First-principles data

SiHN(CH3)2* → SiN(CH3)2* + H* on the Si-terminated NiSi2(111) surface by rev-vdW-DF2 (remark: not checked against measurements) => ΔE of reaction with adsorbates at infinite separation -0.14 eV
dissociative (e,2e) reaction of gas-phase GeFBr3 leading to neutral GeBr3 and the F⁺ ion by PBE0-D3(BJ)//ωB97X-D3(BJ) (remark: not checked against measurements) => reaction threshold energy from thermochemistry at 0 K 22.18 eV
amorphous SiO2 surface bearing 4.1 OH groups per nm², reaction O-H* + Hf(MeCp)2Me(OMe) → O-Hf(MeCp)2Me* + MeOH (Hf(MeCp)2Me(OMe) = methoxo(methyl)bis(methylcyclopentadienyl)hafnium) at a full inhibitor layer of trimethoxy(propyl)silane (bound by Si(nPr)(OMe)3 + H* → SiC5H13O2* + CH4O; 2.8 per nm²), less one molecule per cell,, lateral cell area 1.45 nm², under 10 Pa of gas by transition-state theory on HSE06-D3(BJ)//r2SCAN+rVV10 (remark: not checked against measurements; one patch of a glass that a learned potential made; the slab has a lower form; with estimated vibrations) => Arrhenius activation energy of the reaction from the adsorbed state at 250 °C 0.92 eV, log k (base 10, k in s⁻¹) for the surface reaction from the adsorbed state at 250 °C 1.2, log10 of the reaction probability at 250 °C -9.9
gas-phase dissociation AlMe(SiH3)⁺ → Al(SiH3)⁺ + CH3 by ωB97M-V//ωB97X-D3(BJ) (remark: not checked against measurements) => reaction energy for dissociation at 0 K 3.25 eV
a-GaZnO (Ga:Zn = 1:2), Ga atom (neighbours O at 1.81, 1.86, 1.88 and 1.91 Å; nearest metal Zn at 2.84 Å; 4.48 Å from the defect) at an O vacancy (charge +1; the missing O was bonded to 2 Ga and 1 Zn; nearest metals Ga at 1.7 Å, Zn at 1.9 Å, Zn at 2.5 Å, Ga at 3.2 Å and Zn at 3.6 Å) by HSE06 on r2SCAN geometries (remark: a learned potential made the glass; this form is never the stable one in HSE06) => local s spin magnetization inside the PAW sphere 0.002 electrons, p-orbital spin population in the atom's PAW sphere 0.002 electrons, d-projected spin population within the atomic PAW sphere 0.001 electrons
adsorbate-free Al (111) facet, C atom (bonded to 2 H, C and S) of intact adsorbed EtSH, coverage = 0.91/nm2 by r2SCAN ΔSCF on r2SCAN+rVV10 geometries (remark: not checked against measurements) => core-level C 1s binding-energy shift (relative to C bonded to 2 H, C and S in gaseous EtSH, after adding the adsorbate-free surface's work function) -1.58 eV, initial-state part of the C 1s shift (relative to C bonded to 2 H, C and S in gaseous EtSH, after adding the adsorbate-free surface's work function) 1.01 eV, final-state (screening) part of the C 1s shift (relative to C bonded to 2 H, C and S in gaseous EtSH, after adding the adsorbate-free surface's work function) -2.59 eV
Si, Zn substitutional neighboring a F interstitial, charge -1, atom: Zn with 1 F at 2.06 Å and 3 Si at 2.31 to 2.33 Å, part of the defect by HSE06 ΔSCF on r2SCAN geometries (remark: such values missed their lab check, which had only other elements; one k-point can split like atoms by about 0.3 eV) => Zn 2p core-level shift with respect to Zn_Si in the -2 charge state 0.59 eV
a-In–Ga–Zn–O with cation ratio In:Ga:Zn = 3:1:2, In atom (bonded to 5 O; 3.79 Å from the defect) at an O vacancy (charge 0; the missing O was bonded to 3 In; nearest metals In at 1.3 Å, In at 1.9 Å, In at 2.6 Å, In at 3.6 Å and Zn at 3.8 Å) by r²SCAN (remark: not checked against measurements; a learned potential made the glass; with the core hole its sign may differ) => initial-state contribution to the In 1s binding energy shift from the average over In atoms in the defect-free film -0.06 eV, initial-state In 1s core-level shift (CLS) from the same atom's binding energy in the pristine structure -0.05 eV
bare (111) face of platinum, reaction MoO2Cl2 → MoO2Cl* + Cl* at a full inhibitor layer of (dimethylamino)trimethylsilane (bound by SiMe3(NMe2) → SiC5H14N* + ½ H2; 1.8 per nm²), less one molecule per cell,, supercell area of 1.67 nm² by rev-vdW-DF2//r2SCAN+rVV10 (remark: not checked against measurements; an unconfirmed saddle) => ΔE‡ relative to the separated reactants -1.58 eV, E_TS(inhibited) − E_TS(uninhibited), each at its best site -0.49 eV
Ga-on-Hf substitutional defect near the amorphous HfO2/amorphous InGaZn4O7 heterointerface, d = 6.1 Å from interface 1 into a-HfO2, local coordination 7 × O by HSE06 (remark: one site in one model; this method missed its lab check) => isotropic 17O hyperfine parameter at the most spin-polarized atom in charge state 0 -51.7 MHz
Au(111) (clean surface), ordered monolayer of the thiol C18H38S (R-SH → RS* + ½ H2, R = octadecyl), 5.49 molecules/nm², 2 per cell by optB88-vdW on rev-vdW-DF2 geometries (remark: this kind of calculation missed its lab check; without the metal adatoms that real thiolates bind; such changes were mostly too negative; noisy by about 0.05 eV; without the herringbone reconstruction) => work function change upon coating -1.59 eV
the gas-phase dissociative electron attachment e⁻ + PEt2 → PEt⁻ + C2H5 by ωB97M-V//ωB97X-D3(BJ) (remark: not checked against measurements) => reaction threshold energy from thermochemistry at 0 K 2.07 eV
gaseous MnF, name: manganese monofluoride by ωB97M-V without VV10//ωB97X-D3(BJ) => dipole moment μ 2.53 D
CHCHCHCHCCHCHCH* fragmentation step giving CHCHCHCHC* + CHCHCH* on a θ-CuAl2(001) slab terminated by Al by rev-vdW-DF2 (remark: this method missed its lab check; the surface itself rearranges) => reaction barrier measured from the adsorbed reactant 1.16 eV
H atom loss from gaseous B2(OH)4 to form HOB(OH)B(O)OH, parent molecule: tetrahydroxydiboron by ωB97M-V//ωB97X-D3(BJ) (remark: not checked against measurements) => dissociation energy at 0 K 4.53 eV
GaN, As-on-N substitution neighboring a H interstitial, charge +1, Cs symmetry, local vibrational mode: the highest of 4, mainly a stretch of N-H by RPBE at r2SCAN's lattice => harmonic wavenumber for a supercell of 72 lattice sites with single-k-point sampling 2913 cm-1
CH2N/RuSi(110) (CsCl-type, Ru/Si-terminated) by r2SCAN+rVV10//rev-vdW-DF2 (remark: the same calculation in rev-vdW-DF2 missed its lab check) => formation energy relative to CH4(g), NH3(g) and H2(g) 1.18 eV
monoclinic HfO2 (P21/c), Co on Hf's site, net spin 4 μB at charge -1 and 3 μB at charge -2 by DD-r2SCAN (remark: such barriers missed their lab check, and real ones can be far lower) => Marcus electron-capture barrier, q = -1 2.23 eV
zinc-blende ZnSe (F-43m), interstitial Cu, with the pure elements as reservoirs by rev-vdW-DF2 with HSE06 band edges (remark: a lower state may be missing; not checked against measurements) => formation energy with the Fermi level at midgap 1.33 eV, defect charge state q (E_F at midgap) 1 e
gas-phase reaction SbH2(tBu) → SbH2 + tBu by ωB97M-V//PBE0-D3(BJ) => bond dissociation enthalpy at 298 K 202.0 kJ/mol, reaction Gibbs free energy at 298 K and 1 bar 148 kJ/mol, reaction Gibbs free energy at 500 K and 1 bar 112 kJ/mol, reaction Gibbs free energy at 700 K and 1 bar 77 kJ/mol
bare (0001) face of ruthenium, bis(cyclopentadienyl)ruthenium adsorbed on a full inhibitor layer of pyridine (bound by pyridine → pyridine*; 2.5 per nm²), less one molecule per cell,, supercell area of 1.57 nm² by transition-state theory on optB88-vdW//r2SCAN+rVV10 (remark: not checked against measurements; with estimated vibrations) => Arrhenius E_des for intact molecular desorption at 250 °C 0.80 eV, common logarithm of k_des in s⁻¹ for the molecularly adsorbed species leaving intact at 150 °C 7.8, common logarithm of k_des in s⁻¹ for the molecularly adsorbed species leaving intact at 250 °C 9.7, common logarithm of k_des in s⁻¹ for the molecularly adsorbed species leaving intact at 350 °C 10.9
tetragonal P4mm BaTiO3(001) slab between two Ni-terminated NiAl(001) contacts held at the same potential, 16 cation planes thick, ending in TiO2 below and BaO above, CsCl-type NiAl strained to fit the film, abrupt single-domain model, polarized toward the top interface, reached by spontaneous reversal from the opposite polarity, at the interface that the polarization points away from by r2SCAN+rVV10 (remark: not checked against measurements) => interface distance d from the film's terminal cations to the electrode's first atomic layer 2.01 Å, intralayer buckling of the electrode's 1st layer 0.00 Å, QTAIM charge per unit area on the closer half of the electrode 1.88 e/nm², Bader atomic charge averaged over the film's outermost O atoms -1.22 e, z(outermost O) − z(outermost cations) in the film (z pointing outward) 0.12 Å
H2SO4-facilitated splitting of the Si–N linkage of Si(NH2)3-N(SiH3)2 (a molecular model of silicon nitride) by water in aqueous media, associative reaction path, 1 M etchant as a preformed complex, 3 added explicit waters by LC-ωPBE-D3(BJ)/SMD//B3LYP-D4 (remark: this method missed its lab check) => ΔG‡ of TS4 (Si–N bond scission) measured from the separated reactants at 25 °C -39.1 kJ/mol, G(product complex) − G(separated reactants) at 25 °C -134.7 kJ/mol
rock salt GaN with Mg on 16.7% of the cation sites and Zr on 16.7% of the cation sites, stress-free, one quasi-random Ga32Mg8Zr8N48 cell by r²SCAN (remark: not checked against measurements) => lattice parameter a 4.323 Å